Computed values

With r2SCAN+rVV10, we obtain for the reaction Mo(CO)6 → Mo(CO)5* + CO* at a full inhibitor layer of methanethiol (bound by MeSH → CH3S* + ½ H2; 6.2 per nm²), less one molecule per cell, on bare TiN(100) (1.78 nm² cell) (remark: not checked against measurements) an ETS − E(separated reactants) of 1.05 eV, an Ea from the adsorbed state of 1.43 eV, a transition-state energy difference between the inhibited and uninhibited surfaces (inhibited − uninhibited, each at its best site) of 2.13 eV and a reaction energy from the separated reactants to the adsorbed products of 0.19 eV.
Calculations on bis(ethylcyclopentadienyl)ruthenium adsorbed on a full inhibitor layer of butanethiol (bound by BuSH → C4H9S* + H*; 0.7 per nm²) on dried amorphous SiO2 surface exposing strained Si sites (free OH density 1.4 nm⁻²) (1.45 nm² cell) with ωB97M-V//r2SCAN+rVV10 (remark: not checked against measurements; one patch of a glass that a learned potential made; the slab has a lower form) yield an adsorption energy for molecular (undissociated) adsorption, negative if favourable of -1.07 eV.
With transition-state theory on optB88-vdW//r2SCAN+rVV10, we obtain for the reaction [C8H18O3P]H* + HfCp(NMe2)3 → [C8H18O3P]Hf(C5H5)(NMe2)2* + HNMe2 (HfCp(NMe2)3 = (cyclopentadienyl)tris(dimethylamido)hafnium) at a full inhibitor layer of octylphosphonic acid (bound by OctPO3H2 → PC8H18O3* + ½ H2; 5.4 per nm²) on clean W(110) (1.48 nm² cell, gas at 10 Pa) (remark: not checked against measurements; from a constrained structure, not a true saddle; with estimated vibrations) a log10[k(250 °C)/s⁻¹] for the adsorbed precursor state reacting of -86.7.
With rev-vdW-DF2//r2SCAN+rVV10, we obtain for the reaction Ta(NtBu)(NMe2)3 → Ta(NtBu)(NMe2)2* + NMe2* (Ta(NtBu)(NMe2)3 = (tert-butylimido)tris(dimethylamido)tantalum) on clean Cu(111) (1.48 nm² cell) (remark: not checked against measurements) an energy change from isolated reactants to adsorbed products, surface annealed of -1.30 eV.
With rev-vdW-DF2//r2SCAN+rVV10, we obtain for the reaction N-H* + Hf(NMe2)4 → N-Hf(NMe2)3* + HNMe2 (Hf(NMe2)4 = tetrakis(dimethylamido)hafnium) on aminated m-HfO2(001) (3.8 μ-NH2 and 3.8 μ-OH per nm²) (1.06 nm² cell) (remark: r2SCAN+rVV10 missed its lab check on barriers; crowded by its periodic images; the slab has a lower form) an Ea from the adsorbed state of 0.55 eV.
With r2SCAN+rVV10, we obtain for the reaction HfCp2Me2 → C12H15Hf* + H* (by C-H scission; HfCp2Me2 = bis(cyclopentadienyl)dimethylhafnium) at a full inhibitor layer of trimethoxy(propyl)silane (bound by Si(nPr)(OMe)3 → SiC6H15O3* + ½ H2; 1.9 per nm²), less one molecule per cell, on clean Ru(0001) (1.57 nm² cell) (remark: not checked against measurements) an ETS − E(separated reactants) of -1.17 eV, an Ea from the adsorbed state of 0.44 eV, a transition-state energy difference between the inhibited and uninhibited surfaces (inhibited − uninhibited, each at its best site) of 0.22 eV and a reaction energy from the separated reactants to the adsorbed products of -2.04 eV.